Task: estimate the DFT (LDA) result for Ti2VCN2 [I4mm, No. 107].
Answer: N(E) within ~0.2 eV of E_F 0.433 states/eV per atom

Task: estimate the DFT (PBEsol) result for AlBP2 [P-4m2, No. 115] (at 15 gigapascals) (remark: doubtful: the gap is so narrow that the bands may be crossed or inverted).
Answer: calculated electronic band gap 0.07 eV

Task: estimate the DFT (PBEsol) result for AlB2N3 [I-4m2, No. 119] ((001) plane strained biaxially by -0.8%).
Answer: transverse sound velocity v_t of the polycrystalline aggregate 8.001 km/s and Debye temperature derived from elastic moduli 1364 K

Task: estimate the DFT (r2SCAN) result for TiNbC [R3m, No. 160].
Answer: N(E) within ~0.2 eV of E_F 0.700 states/eV per atom, mean Fermi speed 3.484 10⁵ m/s, polarization-averaged intraband plasma energy 4.456 eV, ω_p (basal plane) 4.229 eV, intraband plasma energy for polarisation parallel to the c axis 4.880 eV and directionally averaged resistivity–mean free path product 10.28 10⁻¹⁶ Ω m²